DFT results

nickel at a Σ3 (112)[1$\bar{1}$0] symmetrical tilt grain boundary in face-centered cubic rhodium, substituting for Rh, 2.83 solute atoms per nm² by r2SCAN + Landauer transport (remark: this method missed its lab check on pure metals' clean boundaries; the functionals differ widely on the added resistance; what a magnetic solute adds depends strongly on the functional; the functionals differ on the solute's moment; may not be converged) → spin-up channel area-specific resistance 0.821 fΩ m², spin-down specific resistance 0.857 fΩ m²
Mn-decorated Σ3(111)/[1$\bar{1}$0] coherent twin GB in fcc-Ir, substituting for Ir, 5.21 solute atoms per nm² by LDA + Landauer transport (remark: the same calculation in r2SCAN missed its lab check on pure metals' clean boundaries; what a magnetic solute adds depends strongly on the functional; may not be converged) → spin-up channel area-specific resistance 0.367 fΩ m², spin-down specific resistance 0.788 fΩ m²
substitutional Mn on the Al site at the Σ7(321)[$\bar{1}$11] symmetric tilt grain boundary in CsCl-type NiAl, 1.09 solute atoms per nm² by PBEsol + Landauer transport (remark: the same calculation in r2SCAN missed its lab check on pure metals' clean boundaries; what a magnetic solute adds depends strongly on the functional; may not be converged) → spin-up channel area-specific resistance 1.38 fΩ m², spin-down specific resistance 1.64 fΩ m²